First-principles data

crystal & case & theory & remark & result \\
\hline
the aqueous cleavage of the Si-O bond of Si(OH)3-OSiH3 (a cluster model of SiO2) by H3PO4 with H3O⁺ & 3 further explicit waters, etchant at 1 mol/L, its parts already together, an alternative to the lowest path found, associative path & LC-ωPBE-D3(BJ)/SMD//B3LYP-D4 & this method missed its lab check & ΔG‡ at 25 °C (maximum rise in G from the reactants or any prior minimum) 71.0 kJ/mol \\
the aqueous cleavage of the Ge-H bond of Ge(SiH3)3-H (a cluster model of SiGe) by F⁻ & 3 further explicit waters, etchant at 1 mol/L, an alternative to the lowest path found, direct path with no adduct & r2SCAN-D4/SMD//B3LYP-D4 & this method missed its lab check; ωB97M-V's barriers for Ge and SiGe are far above those from measured etch rates & ΔG‡ at 25 °C (maximum rise in G from the reactants or any prior minimum) 182.2 kJ/mol \\
aqueous cleavage of the As-O bond of As(OH)2-OAs(OH)2 (a cluster model of the native oxide of a III-V compound of As) by HCl & 3 further explicit waters, etchant at 1 mol/L, its parts already together, direct path with no adduct & ωB97M-V/SMD//B3LYP-D4 & this method missed its lab check & ΔG‡ at 25 °C (maximum rise in G from the reactants or any prior minimum) 52.2 kJ/mol; log10 of the pseudo-first-order Eyring rate constant per bond in s⁻¹ at 25 °C and 1 mol/L preassociated etchant 3.6 \\
splitting of the silicon model compound Si(SiH$_3$)$_2$F-SiH$_3$ at the Si-Si bond by the HF$_2$⁻ anion in water & 3 further explicit waters, etchant at 1 mol/L, an alternative to the lowest path found, associative path & PBE0-D3(BJ)/SMD//B3LYP-D4 & this method missed its lab check; rough, as a constrained structure stands in for a saddle & ΔG‡ at 25 °C (maximum rise in G from the reactants or any prior minimum) 89.4 kJ/mol \\
Si–O bond cleavage in Si(OSiH$_3$)F$_2$-OSiH$_3$ (a cluster model of SiO$_2$) by HF$_2$⁻ in aqueous solution & 3 further explicit waters, etchant at 1 mol/L, an alternative to the lowest path found, associative path & PBE0-D3(BJ)/SMD//B3LYP-D4 & this method missed its lab check & ΔG‡ at 25 °C (maximum rise in G from the reactants or any prior minimum) 40.0 kJ/mol \\
reaction of water with Ge(OH)$_3$-OSiH$_3$ (SiGe oxide cluster model) that breaks the Ge–O bond in aqueous solution & 3 further explicit waters, in pure water, an alternative to the lowest path found, associative path & r2SCAN-D4/SMD//B3LYP-D4 & this method missed its lab check & ΔG‡ at 25 °C (maximum rise in G from the reactants or any prior minimum) 38.2 kJ/mol \\
the aqueous cleavage of the Ge-Ge bond of Ge(GeH3)2F-GeH3 (a cluster model of germanium) by HF2⁻ & 3 further explicit waters, etchant at 1 mol/L, an alternative to the lowest path found, direct path with no adduct & r2SCAN-D4/SMD//B3LYP-D4 & this method missed its lab check; ωB97M-V's barriers for Ge and SiGe are far above those from measured etch rates & ΔG‡ at 25 °C (maximum rise in G from the reactants or any prior minimum) 131.8 kJ/mol \\
the aqueous cleavage of the Si-O bond of Si(OH)3-OSi(OH)3 (a cluster model of SiO2) by acid hydrolysis with H3O⁺ & 3 further explicit waters, etchant at 1 mol/L, an alternative to the lowest path found, associative path & PBE0-D3(BJ)/SMD//B3LYP-D4 & this method missed its lab check; probably too high, as the hydronium must stay beside the bond & ΔG‡ at 25 °C (maximum rise in G from the reactants or any prior minimum) 90.4 kJ/mol \\
HF-induced Si–C bond scission in SiF$_3$–CH$_3$ (low-k OSG cluster model) in water & 4 further explicit waters, etchant at 1 mol/L, associative path & r2SCAN-D4/SMD//B3LYP-D4 & this method missed its lab check & ΔG‡ at 25 °C (maximum rise in G from the reactants or any prior minimum) 124.6 kJ/mol; log10 of the Eyring rate constant per bond (s⁻¹) at 25 °C and 1 M etchant -9.0 \\
the aqueous oxidation of the Ge-Si bond of GeH(SiH3)2-SiH3 (a cluster model of SiGe) by HO2⁻ & 3 further explicit waters, etchant at 1 mol/L, multistep oxidation & LC-ωPBE-D3(BJ)/SMD//B3LYP-D4 & this method missed its lab check; ωB97M-V's barriers for Ge and SiGe are far above those from measured etch rates & ΔG‡ at 25 °C (maximum rise in G from the reactants or any prior minimum) 82.3 kJ/mol; log10 of the Eyring rate constant per bond (s⁻¹) at 25 °C and 1 M etchant -1.6 \\
the aqueous cleavage of the Si-O bond of Si(OSiH3)2(OH)-OSiH3 (a cluster model of SiO2) by H2PO4⁻ & 3 further explicit waters, etchant at 1 mol/L, associative path & PBE0-D3(BJ)/SMD//B3LYP-D4 & this method missed its lab check & ΔG‡ at 25 °C (maximum rise in G from the reactants or any prior minimum) 55.9 kJ/mol; log10 of the Eyring rate constant per bond (s⁻¹) at 25 °C and 1 M etchant 3.0 \\
aqueous-phase Si–H scission of SiF$_3$-H by the OH⁻ ion & 3 further explicit waters, etchant at 1 mol/L, an alternative to the lowest path found, associative path & DLPNO-CCSD(T)/CBS//B3LYP-D4 plus ωB97M-V/SMD solvation & this method missed its lab check; rough, as a constrained structure stands in for a saddle & ΔG‡ at 25 °C (maximum rise in G from the reactants or any prior minimum) 109.8 kJ/mol \\
aqueous-phase Si–H scission of SiH$_3$-H by the HF$_2$⁻ ion & 3 further explicit waters, etchant at 1 mol/L, associative path & LC-ωPBE-D3(BJ)/SMD//B3LYP-D4 & this method missed its lab check & ΔG‡ at 25 °C (maximum rise in G from the reactants or any prior minimum) 72.5 kJ/mol; log10 of the Eyring rate constant per bond (s⁻¹) at 25 °C and 1 M etchant 0.1 \\
scission of the Si-N bond of SiF$_3$-NHSiH$_3$ (a Si3N4 model cluster) by H$_2$PO$_4$⁻ in aqueous solution & 3 further explicit waters, etchant at 1 mol/L, associative path & r2SCAN-D4/SMD//B3LYP-D4 & this method missed its lab check; ωB97M-V's Si-N barriers are far below those from measured etch rates & ΔG‡ at 25 °C (maximum rise in G from the reactants or any prior minimum) 34.7 kJ/mol; log10 of the Eyring rate constant per bond (s⁻¹) at 25 °C and 1 M etchant 6.7 \\
the aqueous cleavage of the Si-O bond of Si(CH3)2(OSi(CH3)3)-OSi(CH3)3 by acid hydrolysis with H3O⁺ & 3 further explicit waters, etchant at 1 mol/L, direct path with no adduct & PBE0-D3(BJ)/SMD//B3LYP-D4 & this method missed its lab check; the vibrations don't confirm a saddle; probably too high, as the hydronium must stay beside the bond & ΔG‡ at 25 °C (maximum rise in G from the reactants or any prior minimum) 91.5 kJ/mol; log10 of the Eyring rate constant per bond (s⁻¹) at 25 °C and 1 M etchant -3.2 \\
the aqueous cleavage of the Si-N bond of Si(NH2)3-NHSiH3 (a cluster model of silicon nitride) by HF & 3 further explicit waters, etchant at 1 mol/L, associative path & r2SCAN-D4/SMD//B3LYP-D4 & this method missed its lab check; probably overstates the barrier, as another protonated group would leave first; ωB97M-V's Si-N barriers are far below those from measured etch rates & ΔG‡ at 25 °C (maximum rise in G from the reactants or any prior minimum) 52.3 kJ/mol; log10 of the Eyring rate constant per bond (s⁻¹) at 25 °C and 1 M etchant 3.6 \\
Ge–Si bond cleavage in Ge(GeH$_3$)$_2$(OH)-SiH$_3$ (a cluster model of SiGe) by OH⁻ in aqueous solution & 3 further explicit waters, etchant at 1 mol/L, associative path & ωB97M-V/C-PCM//B3LYP-D4 & this method missed its lab check; ωB97M-V's barriers for Ge and SiGe are far above those from measured etch rates & ΔG‡ at 25 °C (maximum rise in G from the reactants or any prior minimum) 84.8 kJ/mol; log10 of the Eyring rate constant per bond (s⁻¹) at 25 °C and 1 M etchant -2.1 \\
Si-N scission by HF with H$_3$O⁺ (aqueous, H-rich nitride or polysilazane cluster model SiH$_2$(NH$_2$)-NHSiH$_3$) & 3 further explicit waters, etchant at 1 mol/L, its parts already together, associative path & r2SCAN-D4/SMD//B3LYP-D4 & this method missed its lab check; probably overstates the barrier, as another protonated group would leave first; ωB97M-V's Si-N barriers are far below those from measured etch rates & ΔG‡ at 25 °C (maximum rise in G from the reactants or any prior minimum) 21.9 kJ/mol; log10 of the pseudo-first-order Eyring rate constant per bond in s⁻¹ at 25 °C and 1 mol/L preassociated etchant 9.0 \\
aqueous cleavage of the Si-C bond of SiF-CH2 at a corner of the cage Si4(CH2)6, whose other corners bear H (a cluster model of SiC) by HF2⁻ & 3 further explicit waters, etchant at 1 mol/L, associative path & LC-ωPBE-D3(BJ)/SMD//B3LYP-D4 & this method missed its lab check & ΔG‡ at 25 °C (maximum rise in G from the reactants or any prior minimum) 177.6 kJ/mol; log10 of the Eyring rate constant per bond (s⁻¹) at 25 °C and 1 M etchant -18.3 \\
Hf–O bond cleavage in Hf(OH)$_3$-OHf(OH)$_3$ (HfO$_2$ cluster model) by two HF molecules in aqueous solution & 3 further explicit waters, etchant at 1 mol/L, its parts already together, an alternative to the lowest path found, a path on which the metal first binds the new group & r2SCAN-D4/SMD//B3LYP-D4 & this method missed its lab check; the metal has fewer neighbors than in many solids, so may react far more easily than its film; the metal may hold too few waters; ωB97M-V's barriers on metals are below measured ones; forms with a further bridge, which can be much lower, were left out & ΔG‡ at 25 °C (maximum rise in G from the reactants or any prior minimum) 61.6 kJ/mol \\
the aqueous cleavage of the Si-Sn bond of SiF3-SnH3 (a cluster model of SiGeSn) by water & 3 further explicit waters, in pure water, associative path & LC-ωPBE-D3(BJ)/SMD//B3LYP-D4 & this method missed its lab check & ΔG‡ at 25 °C (maximum rise in G from the reactants or any prior minimum) 71.3 kJ/mol; log10 k (Eyring, per bond, k in s⁻¹, 25 °C, pure water) 0.3 \\
Si-Si bond scission (Si cluster model: Si(SiH$_3$)F$_2$-SiH$_3$, etchant: 2 × HF, solvent: water) & 3 further explicit waters, etchant at 1 mol/L, its parts already together, associative path & ωB97M-V/C-PCM//B3LYP-D4 & this method missed its lab check & ΔG‡ at 25 °C (maximum rise in G from the reactants or any prior minimum) 106.0 kJ/mol; log10 of the pseudo-first-order Eyring rate constant per bond in s⁻¹ at 25 °C and 1 mol/L preassociated etchant -5.8 \\
the aqueous oxidation of the Si-Si bond of Si(SiH3)(CH3)(OH)-SiH3 (a cluster model of silicon with carbon) by H2O2 & 3 further explicit waters, etchant at 1 mol/L, multistep oxidation & r2SCAN-D4/SMD//B3LYP-D4 & this method missed its lab check & ΔG‡ at 25 °C (maximum rise in G from the reactants or any prior minimum) 88.9 kJ/mol; log10 of the Eyring rate constant per bond (s⁻¹) at 25 °C and 1 M etchant -2.8 \\
breaking of the Si–C bond in Si(OH)$_3$-CH$_2$SiH$_3$ (model cluster for SiC or SiCO) by aqueous HF & 3 further explicit waters, etchant at 1 mol/L, dissociative path & ωB97M-V/SMD//B3LYP-D4 & this method missed its lab check & ΔG‡ at 25 °C (maximum rise in G from the reactants or any prior minimum) 156.4 kJ/mol; log10 of the Eyring rate constant per bond (s⁻¹) at 25 °C and 1 M etchant -14.6; log_10 of the second-order transition-state theory rate constant per bond in M⁻¹ s⁻¹ (25 °C, dilute limit) -14.6 \\
OH⁻ attack on the phosphosilicate glass (PSG) model cluster PO(OH)$_2$-OSi(OH)$_3$ in water with rupture of the P–O bond & 3 further explicit waters, etchant at 1 mol/L, direct path with no adduct & ωB97M-V/C-PCM//B3LYP-D4 & this method missed its lab check & ΔG‡ at 25 °C (maximum rise in G from the reactants or any prior minimum) 128.2 kJ/mol; log10 of the Eyring rate constant per bond (s⁻¹) at 25 °C and 1 M etchant -9.7 \\
Si–Si scission by aqueous HF/H$_3$O⁺ in Si(OH)$_3$-SiH$_3$ (Si cluster model) & 3 further explicit waters, etchant at 1 mol/L, its parts already together, an alternative to the lowest path found, associative path & ωB97M-V/C-PCM//B3LYP-D4 & this method missed its lab check & ΔG‡ at 25 °C (maximum rise in G from the reactants or any prior minimum) 126.1 kJ/mol \\
the aqueous cleavage of the Y-O bond of YCl2(H2O)-OY(OH)2(H2O) (a cluster model of Y2O3) by F⁻ & 3 further explicit waters, etchant at 1 mol/L, an alternative to the lowest path found, a path on which the metal first binds the new group & ωB97M-V/C-PCM//B3LYP-D4 & this method missed its lab check; the metal has fewer neighbors than in many solids, so may react far more easily than its film; the metal may hold too few waters; ωB97M-V's barriers on metals are below measured ones; forms with a further bridge, which can be much lower, were left out & ΔG‡ at 25 °C (maximum rise in G from the reactants or any prior minimum) 70.9 kJ/mol \\
the aqueous cleavage of the Si-H bond of SiH(GeH3)2-H (a cluster model of SiGe) by water & 3 further explicit waters, in pure water, direct path with no adduct & ωB97M-V/C-PCM//B3LYP-D4 & this method missed its lab check & ΔG‡ at 25 °C (maximum rise in G from the reactants or any prior minimum) 138.3 kJ/mol; log10 k (Eyring, per bond, k in s⁻¹, 25 °C, pure water) -11.4 \\
aqueous oxidation of the Si-Si bond of SiF-Si under the dimer of a nine-atom cage cut from Si(100) and capped with H (a cluster model of silicon) by H2O2 & 3 further explicit waters, etchant at 1 mol/L, multistep oxidation & ωB97M-V/C-PCM//B3LYP-D4 & this method missed its lab check & ΔG‡ at 25 °C (maximum rise in G from the reactants or any prior minimum) 97.3 kJ/mol; log10 of the Eyring rate constant per bond (s⁻¹) at 25 °C and 1 M etchant -4.2 \\
aqueous cleavage of the Si-F bond of Si(OSiH3)3-F (a cluster model of fluorinated SiO2) by H3PO4 & 3 further explicit waters, etchant at 1 mol/L, associative path & ωB97M-V/C-PCM//B3LYP-D4 & this method missed its lab check & ΔG‡ at 25 °C (maximum rise in G from the reactants or any prior minimum) 78.6 kJ/mol; log10 of the Eyring rate constant per bond (s⁻¹) at 25 °C and 1 M etchant -1.0 \\
wet-etch step in which H$_3$PO$_4$ in water breaks the Si-O bond of the SiO$_2$ cluster model Si(OH)$_2$F-OSiH$_3$ & 3 further explicit waters, etchant at 1 mol/L, an alternative to the lowest path found, associative path & ωB97M-V/C-PCM//B3LYP-D4 & this method missed its lab check & ΔG‡ at 25 °C (maximum rise in G from the reactants or any prior minimum) 78.4 kJ/mol \\
aqueous cleavage of the Si-O bond of Si(OSiH3)2(CH3)-OSiH3 (a cluster model of a low-k organosilicate) by water (helped by F⁻) & 3 further explicit waters, etchant at 1 mol/L, associative path & ωB97M-V/SMD//B3LYP-D4 & this method missed its lab check & ΔG‡ at 25 °C (maximum rise in G from the reactants or any prior minimum) 103.4 kJ/mol; log10 of the Eyring rate constant per bond (s⁻¹) at 25 °C and 1 M etchant -5.3; log_10 of the second-order transition-state theory rate constant per bond in M⁻¹ s⁻¹ (25 °C, dilute limit) -5.3 \\